When C<sub>18</sub>H<sub>20</sub>Li<sub>2</sub>O<sub>12</sub> (space group #2) is calculated with r2SCAN+rVV10, the average Bader charge of Li is 0.90 e, the average Bader charge of H is 0.28 e, the average Bader charge of C is 0.42 e and the average Bader charge of O is -1.24 e.

When Cu<sub>4</sub>AgAu<sub>7</sub> (space group #2) is calculated with r²SCAN, the average Bader charge of Cu is 0.36 e, the average Bader charge of Ag is 0.24 e and the average Bader charge of Au is -0.24 e.

When Ca<sub>3</sub>Co<sub>4</sub>P<sub>4</sub> (space group #217) is calculated with r²SCAN, the average Bader charge of Ca is 1.36 e, the average Bader charge of Co is -0.03 e and the average Bader charge of P is -0.99 e.

We ran r²SCAN on monoclinic AgSiF₅ (space group No. 15) and found that its average Bader charge of Ag is 0.86 e, its average Bader charge of Si is 3.42 e and its average Bader charge of F is -0.85 e.

When Ba<sub>3</sub>Ce<sub>2</sub>ThAs<sub>6</sub> (space group #12) is calculated with r2SCAN+rVV10, the average Bader charge of Ba is 1.32 e, the average Bader charge of Ce is 1.68 e, the average Bader charge of Th is 2.00 e and the average Bader charge of As is -1.55 e.

We ran r2SCAN+rVV10 on Ta<sub>2</sub>PtSe<sub>2</sub>S<sub>4</sub> (space group #12) and found that its average Bader charge of Pt is 0.07 e, its average Bader charge of Ta is 2.02 e, its average Bader charge of Se is -0.48 e and its average Bader charge of S is -0.78 e.

When Ca<sub>2</sub>Fe<sub>12</sub>As<sub>7</sub> (space group #6) is calculated with r²SCAN, the average Bader charge of Ca is 1.34 e, the average Bader charge of Fe is 0.41 e and the average Bader charge of As is -1.09 e.

When La<sub>2</sub>CuSi<sub>3</sub> (space group #69) is calculated with r²SCAN, the average Bader charge of La is 1.45 e, the average Bader charge of Cu is -0.61 e and the average Bader charge of Si is -0.76 e.

We ran r²SCAN on Ti<sub>2</sub>PdC (space group #160) and found that its average Bader charge of Ti is 1.53 e, its average Bader charge of Pd is -1.02 e and its average Bader charge of C is -2.04 e.

When La<sub>3</sub>Rh<sub>2</sub>Ge<sub>3</sub> (space group #63) is calculated with r²SCAN, the average Bader charge of La is 1.42 e, the average Bader charge of Rh is -1.06 e and the average Bader charge of Ge is -0.72 e.

When SrCo<sub>6</sub>O<sub>11</sub> (space group #194) is calculated with r2SCAN+U, the average Bader charge of Sr is 1.65 e, the average Bader charge of Co is 1.58 e and the average Bader charge of O is -1.01 e.

When LiBa<sub>2</sub>OsN<sub>4</sub> (space group #11) is calculated with r²SCAN, the average Bader charge of Li is 0.87 e, the average Bader charge of Ba is 1.44 e, the average Bader charge of Os is 1.80 e and the average Bader charge of N is -1.39 e.

We ran r²SCAN on Pd4B (space group C2/c) and found that its average Bader charge of Pd is -0.11 e and its average Bader charge of B is 0.43 e.

When Rb<sub>2</sub>TaBr<sub>4</sub>Cl<sub>2</sub> (space group #12) is calculated with r2SCAN+rVV10, the average Bader charge of Rb is 0.87 e, the average Bader charge of Ta is 2.14 e, the average Bader charge of Br is -0.65 e and the average Bader charge of Cl is -0.64 e.

When SnW(PO<sub>4</sub>)<sub>2</sub> (space group #12) is calculated with r2SCAN+U, the average Bader charge of Sn is 1.62 e, the average Bader charge of W is 2.64 e, the average Bader charge of P is 3.88 e and the average Bader charge of O is -1.50 e.

We ran r²SCAN on SrPd<sub>2</sub>Ga<sub>4</sub> (space group #62) and found that its average Bader charge of Sr is 1.39 e, its average Bader charge of Pd is -0.97 e and its average Bader charge of Ga is 0.14 e.

We ran r2SCAN+U on Cr<sub>2</sub>PaSbO<sub>8</sub> (space group #119) and found that its average Bader charge of Cr is 1.99 e, its average Bader charge of Pa is 3.04 e, its average Bader charge of Sb is 2.18 e and its average Bader charge of O is -1.15 e.

We ran r2SCAN+U on Ca<sub>4</sub>MnF<sub>10</sub> (space group #166) and found that its average Bader charge of Ca is 1.69 e, its average Bader charge of Mn is 1.68 e and its average Bader charge of F is -0.84 e.

We ran r²SCAN on Li<sub>4</sub>P<sub>2</sub>O<sub>8</sub>·4H<sub>2</sub>O (space group #14) and found that its average Bader charge of Li is 0.90 e, its average Bader charge of H is 0.62 e, its average Bader charge of P is 3.85 e and its average Bader charge of O is -1.36 e.

When trigonal Pd₂AuTe₃ (space group No. 164) is calculated with r²SCAN, the average Bader charge of Pd is -0.14 e, the average Bader charge of Au is -0.13 e and the average Bader charge of Te is 0.14 e.

When Ca<sub>8</sub>PdIn<sub>2</sub> (space group #12) is calculated with r²SCAN, the average Bader charge of Ca is 1.18 e, the average Bader charge of Pd is -3.42 e and the average Bader charge of In is -3.03 e.

When YScMg (space group #107) is calculated with r²SCAN, the average Bader charge of Mg is -0.80 e.

When Ag<sub>6</sub>GeO<sub>4</sub>(SO<sub>4</sub>) (space group #141) is calculated with r²SCAN, the average Bader charge of Ag is 0.63 e, the average Bader charge of Ge is 2.41 e, the average Bader charge of S is 4.03 e and the average Bader charge of O is -1.28 e.

We ran r2SCAN+rVV10 on CsKHgS2 (space group Cmme) and found that its average Bader charge of Cs is 0.82 e, its average Bader charge of K is 0.78 e, its average Bader charge of Hg is 0.31 e and its average Bader charge of S is -0.96 e.